Simulation summary

glassy TaZnOx (Ta:Zn = 62:38)
functional: r2SCAN with HSE06's shift
remark: a learned potential made the glass
computed Tauc optical gap: 4.76 eV
n(633 nm): 2.092

glassy Ge–Si–Te–Se (18 at.% Ge, 9 at.% Si, 59.9 at.% Te and 13.1 at.% Se)
functional: r2SCAN+D3
remark: a learned potential made the glass
energy of formation per atom: -0.0176 eV/atom

amorphous Ge17Te64Se19
functional: r2SCAN with HSE06's shift
remark: a learned potential made the glass
n(1550 nm): 4.065

amorphous As19Te52.6Se28.4
functional: r2SCAN+D3
remark: a learned potential made the glass
energy of formation per atom: 0.0682 eV/atom

amorphous Sn36Al34Zn25Si5 oxide
functional: r2SCAN with HSE06's shift
remark: a learned potential made the glass
n(633 nm): 1.887

a-Fe–Si–B (68 at.% Fe, 11 at.% Si and 21 at.% B)
functional: r2SCAN
remark: a learned potential made the glass
mass density ρm: 6.914 g/cc
average coordination number: 11.9
mean bond length: 2.449 Å
ΔE_form: -0.0462 eV/atom

glassy Si-B-Sr-O-N (cation ratio Si:B:Sr = 82:9:9, N/(N+O) = 0.59)
functional: r2SCAN
remark: a learned potential made the glass
dielectric constant κ (static): 7.45

glassy AlMgOx (Al:Mg = 58:42)
functional: r2SCAN+rVV10
remark: a learned potential made the glass
mass density ρm: 3.076 g/cc
modulus of elasticity: 140 GPa
average cation coordination: 4.64
mean bond length: 1.903 Å
ΔE_form: -3.11 eV/atom